Calculated properties

We ran r²SCAN on a near-interface Ga dangling bond (three N neighbours) with an extra F, Si<sub>3</sub>N<sub>4</sub> on polar-face GaN (0.6 Å deep in GaN, interface 1, Ga-face (0001) GaN/Si<sub>3</sub>N<sub>4</sub>) (remark: one site in one model; shallow levels aren't counted; a lower structure may be missing) and found that its lowest-energy charge state over the entire GaN bandgap is 0.00 e.

When the Ga_Al centre near the interface of Al<sub>2</sub>O<sub>3</sub>-capped GaN(0001) (depth 4.9 Å in a-Al<sub>2</sub>O<sub>3</sub> from interface 2 with the N face (000-1) of GaN, site with 5 O neighbours) is calculated with r²SCAN (remark: one site in one model; shallow levels aren't counted), the lowest-energy charge state over the entire GaN bandgap is 0.00 e.